Computed values

a (110)-oriented tetragonal Ba1 Sr1 Te2 surface in P4/mmm (thickness t = 13.6 Å) was studied in DFT (PBEsol), where its theoretical smallest direct gap equals 1.546 eV.

Er incorporated on the Sr sublattice in cubic perovskite STO (1/8 substitution) was studied in r2SCAN meta-GGA (remark: doubtful), where its net spin moment of the cell equals 2.716 μB and its largest spin moment on one atom equals 2.670 μB.